DFT results

PBEsol gives Cu: the Cu(111) surface with 1 F and 2 S added, structure 5dc4fc an energy relative to the starting structure of -0.90 eV.